| formula | space group | system | theory | remark | result |
|---|---|---|---|---|---|
| oxidation of the Ge–Ge bond in the Ge model cluster GeH2(GeH3)-GeH3 by aqueous H2SO5 | - | 3 further explicit waters, etchant at 1 mol/L, its parts already together, one-step oxidation | r2SCAN-D4/SMD//B3LYP-D4 | this method missed its lab check | G(reactant complex) − G(separated reactants) at 25 °C 28.9 kJ/mol; Gibbs energy of the transition state relative to the separated reactants (2 Ge-O bonds form, Ge-Ge breaks and O-O breaks, 25 °C) 85.5 kJ/mol; relative Gibbs energy of the post-reaction complex (25 °C, separated reactants as zero) -339.7 kJ/mol |
| amorphous In-Ga-Zn oxide (In:Ga:Zn = 5:1:6) | - | O atom (bonded to 3 In and 1 Zn at 1.98 to 2.38 Å), defect-free, quenched sample 2 | r2SCAN meta-GGA | such values missed their lab check; a learned potential made the glass | nuclear quadrupole coupling constant C_Q of ¹⁷O -1.71 MHz; electric field gradient asymmetry parameter 0.37 |
| oxygen vacancy near the GeO2/Ge(001) interface | - | 0.6 Å into the amorphous GeO2 from interface 1, total charge +1, reaction: among the atoms of Ge-H-Ge, a step that breaks Ge-H and forms Ge-Ge and O-H | HSE06 hybrid DFT | one path at one site in one model; a more direct path may be much lower; an end point may not be fully relaxed; may include a change elsewhere in the stack; more than one step, with one saddle converged; not checked against measurements | E_a (forward) 1.37 eV |
| EtOH adsorbed on amorphous SiO2 with 4.1 F per nm² | - | coverage 0.69 per nm², intact | r2SCAN+rVV10 | not checked against measurements; one small patch, and a learned potential made the glass; the surface is metastable, as it has a lower form | E_ads (negative for stable adsorption) -0.53 eV |
| S substituting for Si at the Σ9 (221)[1-10] symmetric tilt grain boundary in fluorite CoSi2 | - | substituting on the most open Si site, one solute atom per 1.27 nm² | r2SCAN meta-GGA | not checked against measurements | solute segregation energy, referenced to a substitutional site in bulk CoSi2 (negative values favour segregation) -0.02 eV |
| HfF4 adsorbed on Si(100)-(2×1), with one OH and one H on each dimer, and every OH on the same side of the row | - | coverage 0.85 per nm², intact | RPBE-D3//r2SCAN+rVV10 | not checked against measurements | E_ads (negative for stable adsorption) -1.01 eV |
| CH3C(C)C(CH)O/Ru(0001) adsorption system | - | - | rev-vdW-DF2 | - | shortest C–Ru bond length between adsorbate and surface 1.98 Å; longest C-C bond length in the adsorbate 1.52 Å; C-H bond length of the adsorbed species 1.14 Å; C-O bond length of the adsorbed species 1.22 Å |
| zircon-type hafnium silicate | - | O monovacancy, charge -3, spin 1/2, about Cs symmetry | r2SCAN on HSE06 geometries | the state is in doubt | spin population summed over all Hf atoms 0.48 electrons; spin population summed over all O atoms 0.28 electrons; spin population summed over all Si atoms 0.23 electrons |
| 4H-SiC | P63mc | Ge on Si's site next to a vacancy of C, 4H polytype, charge +1, spin 1/2, on the hexagonal site of Si and the quasi-cubic site of C, about Cs symmetry, nucleus: Ge with 3 C at 1.95 to 2.01 Å, part of the defect, 3.12 Å from the atom with the most spin | HSE06 hybrid DFT | the isotropic part lacks core polarization | ⁷³Ge Fermi contact hyperfine interaction -85.0 MHz; ⁷³Ge axial hyperfine parameter b (defined by A∥ = a + 2b) -7.25 MHz |
| perovskite SrTiO3 with 4 Ba for Sr in 8 formula units | - | one quasi-random cell, (111) film at +2% biaxial strain, space group Cc, pseudocubic axes a ≤ b ≤ c | DFT-LDA | not checked against measurements; for one orientation of the dopants | cell parameter a 3.940 Å; cell length b 3.940 Å; c-axis length 3.944 Å; V per formula unit 61.19 Å^3; average M–X–M angle between connected octahedra 172.9 degrees; maximum lattice angle deviation from 90° 1.1 degrees |
| reaction InF3⁺(g) → InF2⁺(g) + F(g) | - | - | ωB97M-V//ωB97X-D3(BJ) | not checked against measurements | dissociation energy at 0 K 0.41 eV |
| amorphous Si3N4 with surface densities of 4.3 NH2 and 4.3 NH per nm² | - | reaction N-H* + MoOF4 → N-MoOF3* + HF at a full inhibitor layer of acetylacetone (enol) (bound by Hacac + NH2* → C5H7O2* + NH3; 3.4 per nm²), less one molecule per cell,, 1.16 nm² cell, gas at 10 Pa | transition-state theory on HSE06-D3(BJ)//r2SCAN+rVV10 | not checked against measurements; its edge-sharing tetrahedra may be unusually reactive; one patch of a glass that a learned potential made; the slab has a lower form; with estimated vibrations | log10 of net reaction events per site per second at 250 °C, disregarding competing reactions -6.8; log10 of net reaction events per site per second at 400 °C, disregarding competing reactions -5.4; log10 of net reaction events per site per second at 550 °C, disregarding competing reactions -4.4 |
| Pt-substituted tetragonal WSi2(112) (Si-terminated, one Si → Pt, site depth 4.4 Å) | - | - | rev-vdW-DF2 | this method missed its lab check on pure metals | substitutional formation energy E_form (Pt supplied by solid platinum, Si removed to solid silicon) 1.87 eV |
| the aqueous cleavage of the Si-F bond of Si(OSiH3)(OH)2-F (a cluster model of fluorinated SiO2) by acid hydrolysis with H3O⁺ | - | 3 further explicit waters, etchant at 1 mol/L, associative path | PBE0-D3(BJ)/SMD//B3LYP-D4 | this method missed its lab check; probably too high, as the hydronium must stay beside the bond | G(reactant complex) − G(separated reactants) at 25 °C 27.1 kJ/mol; first transition-state free energy referenced to the reactants at infinite separation (silicon–oxygen bond formation, 25 °C) 68.4 kJ/mol; relative free energy ΔG of the adduct IM1 at 25 °C (separated reactants taken as zero) 61.5 kJ/mol; Gibbs free energy of the second transition state (H transfer) relative to the separated reactants at 25 °C 82.3 kJ/mol; G(INT2, adduct) − G(separated reactants) at 25 °C 78.3 kJ/mol; ΔG‡ for Si-F cleavage with H transfer via TS3 measured from the separated reactants at 25 °C 100.9 kJ/mol |
| dissociative electron capture by gaseous BeBr2 to give BeBr⁻ and atomic bromine | - | - | B2GP-PLYP-D3(BJ)//ωB97X-D3(BJ) | not checked against measurements | thermochemical threshold E_th(0 K) 3.58 eV |
| thermal atomic layer deposition of molybdenum on molybdenum (110) by alternating exposures to first Mo((CH3)3CN)2(N(CH3)2)2 and then O2 | - | doses: 10 Pa for 2 s then 100 Pa for 10 s, with 5 s purges | a mean-field microkinetic model on rev-vdW-DF2 (worse than guessing on published processes) | this model missed its lab check; the model has no sink for the precursor's carbon, so any that stays limits growth; saturation is unsure, as dense layers rebuild the surface; no growth of Mo, with solid MoO2 favoured; that may be false, as this functional puts deposition too far uphill | net Mo growth per cycle at 100 °C 0.00 atoms/nm²; net Mo growth per cycle at 200 °C 0.00 atoms/nm²; net Mo growth per cycle at 300 °C 0.00 atoms/nm²; net Mo growth per cycle at 400 °C 0.00 atoms/nm² |